DFT results

A N monovacancy (VN) in C₆H₇N₃O₃ [#19] (on the 4a site, fractional coordinates 0.19, 0.93, 0.87) was studied in DD-RSH-CAM, where its (+/0) thermodynamic transition level above the valence band edge equals 2.20 eV, its (+/0) thermodynamic transition level below the conduction band edge equals 5.64 eV, its (0/-) thermodynamic transition level above the valence band edge equals 5.40 eV and its (0/-) thermodynamic transition level below the conduction band edge equals 2.44 eV.
the CuAl₃As₂Se₂(001) surface [#115] (top layer half a plane of Cu, then Se, from the bulk band edges) was studied in HSE, where its ionization energy equals 5.45 eV.
Within r²SCAN, the Y₅PdAl₄(001) surface [#123] (top layer Y, then Al, Y, Al, Y and Pd) is found to have a work function φ of 3.46 eV.
the Ba₃AlO₄F(011) surface [#62] (top layer F, then Ba, from the bulk band edges) was studied in HSE, where its CBM depth below vacuum equals -1.38 eV.
A neutral Au monovacancy (VAu) in fluorite-type purple plague (under gold-rich conditions) was studied in r²SCAN, where its formation enthalpy equals 2.92 eV.
the Sc₂AuGa₂(201) surface [#127] (top layer Ga, then Sc) was studied in r²SCAN, where its work function φ equals 4.20 eV.
Al replacing Mg (AlMg) in ordered Mg₀.₇₅Zn₀.₂₅S [#215] was studied in HSE, where its (+/0) thermodynamic transition level above the valence band edge equals 4.02 eV and its (+/0) thermodynamic transition level below the conduction band edge equals 0.08 eV.
A vacancy of La next to interstitial H in hexagonal La2O3 [P-3m1] was studied in PBE0 (remark: the host may rearrange around v_La–H_i(+1); the host may rearrange around v_La–H_i(0)), where its (+/0) thermodynamic transition level above the valence band edge equals 1.36 eV.